Task: estimate the DFT-PBEsol result for ordered GaAs0.75Sb0.25 in I-42m, tetragonal.
Answer: volume 24.1 Å³ per atom

Task: estimate the DFT-PBEsol result for LiF (at 3 GPa).
Answer: mean lattice thermal conductivity at 300 K 18.60 W/(m K) and mean lattice thermal conductivity at 300 K with a single isotope of each element 18.76 W/(m K)
Measurements on LiF (Fm-3m) at ambient pressure find a thermal conductivity of 10 W/(m K) (273 K, isotopically pure 7Li).

Task: estimate the DFT-PBE result for rock-salt PbSe in Fm-3m (-0.5% biaxial strain in the (111) plane).
Answer: energy relative to the unstrained cell 0.345 meV/atom and mean in-plane stress, positive in tension -0.362 GPa

Q: What does DFT-PBEsol give for Pt2Si in I4/mmm (at 2.5 GPa)?
A: The elastic Debye temperature is 292.0 K.